| formula | space group | method | remark | magnetic moment [μB/atom] |
|---|---|---|---|---|
| O8Pb5Sn | P2_12_12, No. 18 | r²SCAN+rVV10 | - | 0.00 |
| TbMnSi | P4/nmm | r²SCAN | 4f moments left out | 0.00 |
| Co2NaO4 | P2_1/m, No. 11 | r²SCAN+U | - | 0.00 |
| AuO6SbZn2 | P2_1/c, No. 14 | r²SCAN+rVV10 | - | 0.00 |
| Si2SrTi2 | I4/mmm, No. 139 | r²SCAN | - | 0.00 |
| Cr2Mn2Mo | I4/mmm, No. 139 | r²SCAN+rVV10 | - | 0.00 |
| Sn2Se7 | P-31m | r²SCAN+rVV10 | - | 0.00 |
| In2SbTe5 | P1, No. 1 | r²SCAN+rVV10 | the magnetic order is undecided | 0.02 |
| Zn2OSe | P3 | r²SCAN+rVV10 | - | 0.00 |
| NiP | Pbca, No. 61 | r²SCAN | - | 0.00 |
| GeHf2O6 | P321, No. 150 | r²SCAN+U | - | 0.00 |
| Ba2FeN3Sr | Pm, No. 6 | r²SCAN | - | 0.00 |
| Se6TaV2Zr | R3, No. 146 | r²SCAN+rVV10 | - | 0.00 |
| BaS6Sb2Sn | Pmn2_1, No. 31 | r²SCAN | - | 0.00 |
| NbPdZn2 | Fm-3m | r²SCAN | - | 0.00 |
| AuBiK2 | Cmcm, No. 63 | r²SCAN+rVV10 | - | 0.00 |
| CaMn2Si2 | I4/mmm, No. 139 | r²SCAN | - | 0.00 |
| AgAuF2 | R-3m | r²SCAN+rVV10 | - | 0.00 |
| Ni9Ge | Cmmm | r²SCAN | the magnetic order is undecided | 0.53 |
| O6SSr3 | Cmc2_1, No. 36 | r²SCAN | - | 0.00 |
| LaMg3N3 | P2/c, No. 13 | r²SCAN | - | 0.00 |
| Ag3W2O8 | C2/m | HSE06 | the magnetic order is undecided | 0.08 |
| Co2Be | Pnma | r²SCAN | - | 1.05 |
| CCu3LaO5 | P3m1, No. 156 | r²SCAN+rVV10 | - | 0.00 |